Calculated properties

Crystal	System	Method	Remark	Result
bilayer of WSiGeN4 (N-Si-N-W-N-Ge-N from the bottom) on WSiGeN4 (N-Ge-N-W-N-Si-N from the bottom) in AbBcBbA AcCbCcA stacking	stacking sequence read from the bottom up, capital letters denote anions	HSE06-D3(BJ) on r2SCAN+rVV10 geometries	not checked against measurements; sensitive to the layer spacing, which this method didn't relax	energy above the AbBcBbA BaAcAaB stacking 137.16 meV per unit cell
bilayer of WSiGeN4 (N-Si-N-W-N-Ge-N from the bottom) on MoSi2N4 with its upper layer shifted 5/12 of the cell's long diagonal from AbBcBbA AcCbCcA stacking	sites lettered from the bottom, anions in capitals, strained to a common lattice, AbBcBbA BaAcAaB is at 1/3	r2SCAN+rVV10	not checked against measurements	energy above the AbBcBbA BaAcAaB stacking 15.59 meV per unit cell; d_int (distance between the layers' facing atomic planes) 2.964 angstrom; electrostatic potential offset between vacuum plateaus (top minus bottom) -556.1 mV